Calculated properties

With HSE06 hybrid DFT, we obtain for V_O + F near the interface of a-Al2O3 on a-In3GaZn2O8 (2.2 Å into the a-Al2O3 from interface 1) (remark: one site in one model; shallow levels aren't counted) a stable charge state across the a-In3GaZn2O8 band gap of 1 e. With r2SCAN meta-GGA, we obtain for a regular O atom (as a self-trapping site) near the interface of amorphous HfO2 on amorphous In3GaZn2O8 (z = 5.3 Å into a-HfO2 (z = 0 at interface 2), bonding neighbors: 2 Hf) (remark: one site in one model; shallow levels aren't counted) a stable charge state across the a-In3GaZn2O8 band gap of 0.00 e.